Calculated properties

r2SCAN+rVV10 predicts that diffusion of the Mo vacancy along the coincidence interface of tetragonal MoSi2(110) with two sheets of graphene (matched at 4:13 surface cells, rotated by 13.9°, graphene strained by 2.1% and 1.8%) (remark: the same calculation in r2SCAN missed its lab check; an idealized interface) has a point-defect segregation energy from bulk MoSi2 (negative if exothermic) of -2.22 eV.
RPBE gives diffusion of the Si vacancy along the coincidence interface of tetragonal MoSi2(110) with TiN(001) (matched at 6:12 surface cells, rotated by 1.7°, TiN strained by 2.7% and -3.8%) (remark: the same calculation in r2SCAN missed its lab check; an idealized interface) a point-defect segregation energy from bulk MoSi2 (negative if exothermic) of -1.32 eV.